Simulation summary

Cu₄CoSi₂S₇ (space group No. 5) by MACE-MPA-0 (machine-learned potential) (remark: not the ground state; without LO-TO splitting) -> highest Γ-point phonon frequency 479 1/cm
Pd₈Li (space group No. 139) by GFN1-xTB (tight binding) (remark: without LO-TO splitting) -> highest Γ-point phonon frequency 273 1/cm
LuInC₃N₆ (space group No. 146) by MACE-MPA-0 (machine-learned potential) (remark: without LO-TO splitting) -> highest Γ-point phonon frequency 2137 1/cm
SnGaBr₅ (space group No. 71) by SevenNet-l3i5 (machine-learned potential) (remark: without LO-TO splitting) -> highest Γ-point phonon frequency 163 1/cm
ScCuGa₂ (space group No. 63) by PET-MAD-S 1.6 (machine-learned potential) (remark: without LO-TO splitting) -> highest Γ-point phonon frequency 249 1/cm
Ru₂Ir₃Co (space group No. 38) by SevenNet-0 (machine-learned potential) (remark: without LO-TO splitting) -> highest Γ-point phonon frequency 195 1/cm
C₁₀H₁₄O₄Pt (space group No. 2), pressurized to 3 GPa by r2SCAN+rVV10 (remark: without LO-TO splitting) -> highest Γ-point phonon frequency 3217 1/cm
In₂Ga₃P₅ (space group No. 44) by DFT-PBEsol (remark: without LO-TO splitting) -> highest Γ-point phonon frequency 367 1/cm
ZnRhCo₂C (space group No. 123) by SevenNet-0 (machine-learned potential) (remark: without LO-TO splitting) -> highest Γ-point phonon frequency 580 1/cm
CuNi₃Au₃In₃ (space group No. 156) by SevenNet-l3i5 (machine-learned potential) (remark: without LO-TO splitting) -> highest Γ-point phonon frequency 203 1/cm
C12H14Ru (space group P212121), at 1.5 GPa by PET-OMAD-S+D3(BJ) (machine-learned potential) (remark: without LO-TO splitting) -> highest Γ-point phonon frequency 3129 1/cm
In7Bi3As2Sb2 (space group R3m) by PET-MAD-S 1.6 (machine-learned potential) (remark: without LO-TO splitting) -> highest Γ-point phonon frequency 209 1/cm
uranium trisilicide (space group No. 221) by DFT-HSE06 (remark: without LO-TO splitting) -> highest Γ-point phonon frequency 320 1/cm
VMnCo₆ (space group No. 187) by DFT-r2SCAN (remark: without LO-TO splitting) -> highest Γ-point phonon frequency 319 1/cm
MgLi2SiSe4 (space group I-42m) by PET-OMAD-S (machine-learned potential) (remark: without LO-TO splitting) -> highest Γ-point phonon frequency 439 1/cm
CsGeO₆I (space group No. 149) by MACE-MPA-0 (machine-learned potential) (remark: without LO-TO splitting) -> highest Γ-point phonon frequency 632 1/cm